DFT results

According to HSE06 ΔSCF on r2SCAN geometries, Ag at the Cd position adjacent to Cl at the Te position in cubic cadmium telluride (charge 0, atom: Te with 1 Ag at 2.71 Å and 3 Cd at 2.80 to 2.82 Å, 2.7 Å from the defect) (remark: such values missed their lab check, which had only other elements) has a Te 3d core-level binding energy shift from the defect-free crystal of -0.21 eV.
At the PBEsol ΔSCF on r2SCAN geometries level, Te on As's site next to interstitial H in zinc-blende GaAs [F-43m] (charge 0, atom: Te with 4 Ga at 2.64 to 3.20 Å, part of the defect) (remark: such values missed their lab check, which had only other elements; one k-point can split like atoms by about 0.3 eV) shows a Te 3d core-level binding energy shift relative to substitutional Te on the As site in charge state +1 of -0.60 eV.